Computed values

According to ωB97M-V with measured sublimation enthalpies, the reaction MoCp(CO)2(NO)(g) + 4 HCOOH(g) → Mo(s) + 11 CO(g) + 13/2 H2(g) + 1/2 N2(g) (remark: this method missed its lab check) has a reaction enthalpy at 298 K of 5.03 eV. According to CCSD(T) with measured sublimation enthalpies, the reaction Ru(MeCp)2(g) + 32/3 H2(g) → Ru(s) + 19/6 C2H4(g) + 17/3 CH4(g) has a reaction enthalpy at 298 K of -4.32 eV.